First-principles data

Compound	Space group	Theory	Result
AgCs4Cu3Po4	#121	DFT (r2SCAN)	highest zone-centre vibration of the computed cell 101.7 cm⁻¹
Cd2SiO4	Pbam	DFT (r2SCAN)	highest zone-centre vibration of the computed cell 788.2 cm⁻¹
Bi3Nb4O16Sb	#1	DFT (r2SCAN)	highest zone-centre vibration of the computed cell 892.7 cm⁻¹; energy of mixing from BiNbO4 and SbNbO4 in the P-1 structure -1.726 meV/atom
AuClCsK	#160	DFT (r2SCAN)	highest zone-centre vibration of the computed cell 128.9 cm⁻¹